Calculated properties

[LAK on r2SCAN geometries] amorphous oxide with a metal composition of In:Ga:Zn = 2:1:2, O atom (bonded to 3 In and 1 Ga; 3.26 Å from the defect) at interstitial H (charge +1; as a hydroxyl; nearest metals In at 2.5 Å, In at 2.7 Å, In at 2.8 Å, Zn at 2.8 Å and In at 2.9 Å) (remark: such values missed their lab check; a learned potential made the glass; includes a lasting rearrangement of the glass): C_Q(¹⁷O) = 2.96 MHz
[transition-state theory on r2SCAN+rVV10] OH-terminated amorphous HfO2 (6.7 OH nm⁻²), tetrakis(tert-butoxo)hafnium adsorbed on a full inhibitor layer of aniline (bound by aniline + OH* → C6H6N* + H2O; 4.2 per nm²), less one molecule per cell,, in-plane cell area 1.19 nm², pressure of the gas 10 Pa (remark: not checked against measurements; crowded by its periodic images; one patch of a glass that a learned potential made; with estimated vibrations): log₁₀ of the equilibrium fractional surface coverage of the undissociated molecule at 250 °C, reactions excluded = -6.8
[ωB97M-V//ωB97X-D3(BJ)] dissociative electron attachment to gas-phase MnI(CO) producing MnI⁻ and CO (remark: not checked against measurements): thermodynamic threshold (T = 0 K) = -1.09 eV
[transition-state theory on optB88-vdW//r2SCAN+rVV10 (no better than guessing on published processes)] TiN(111), with a full layer of NH in the places of the next N versus methylated amorphous SiO2 (a model of SiOCH), with 2.8 Si-CH3 and 1.4 OH per nm², initial uptake of bis(ethylcyclopentadienyl)ruthenium after the inhibitor (dimethylamino)trimethylsilane (100 Pa; a layer with a one-molecule gap in each cell wherever it stays, which leaves SiOCH with none), 10 Pa precursor partial pressure (remark: r2SCAN+rVV10 missed its lab check on sticking probabilities; first steps on ideal surfaces, not a film's selectivity; one patch of a glass that a learned potential made; the slab may have a lower form; this approach missed its lab check on selectivity; uptake on NH-covered TiN may be too low; uptake on SiOCH may be too high): log10 of the uptake rate on NH-covered TiN over that on SiOCH (250 °C) = -6.6, log10 of the uptake rate on NH-covered TiN over that on SiOCH (350 °C) = -6.2